Computed values

Q: What does LDA give for tetragonal Al2 Cu1 W1 [P4/mmm]?
A: The average volume per atom is 13.7 Å³ per atom.

Task: estimate the HSE result for cubic ordered NbGe₀.₂₅Sn₀.₇₅ [P-43m].
Answer: E_f 1.29 eV atom⁻¹

Q: What does rVV10 give for monoclinic ordered InSe₀.₂₅S₀.₇₅ [Cm]?
A: The E_f is -0.58 eV atom⁻¹.

Q: What does r²SCAN give for monoclinic Mg1 Pb2 Se4 Sn1 [P2/m] (+2.25% axial strain along [010] at fixed cross-section)?
A: The calculated band gap E_g is 0.15 eV.